Computed values

formula, space group, method, result
Eu5Rh2, C2/c, r²SCAN+rVV10, bulk modulus 38 GPa
AgZn3GaS5, P1, G0W0 with spin-orbit coupling, theoretical VBM–CBM gap 3.06 eV
SnSe3, P21/m, optB86b-vdW, ΔE_f -0.17 eV atom⁻¹
NaPd6Si4, "P-6m2, #187", r2SCAN, theoretical density 7.73 g/cm³; formation energy with respect to competing phases 23 meV atom⁻¹; energy of cohesion 4.63 eV atom⁻¹; electronic DOS g(E_F) 0.27 per eV per atom
TiTe5, "Cmcm, #63", optB86b-vdW, theoretical density 6.04 g/cm³; formation energy with respect to competing phases 6 meV atom⁻¹; electronic DOS g(E_F) 0.21 per eV per atom
VRh3, "Pm-3m, #221", r2SCAN, bulk modulus 280 GPa
CaV4O8, "C2/m, #12", r²SCAN+U, surface oxygen vacancy formation energy 3.91 eV
stannite-type CuZn2InS4, -, "the study of doping limits (r²SCAN, against HSE06's band edges)", CBM energy minus n-type Fermi-level pinning energy 0.44 eV; p-type dopability limit above the valence band edge 0.43 eV; lesser of the p-type doping limit above E_V and the n-type doping limit below E_C 0.43 eV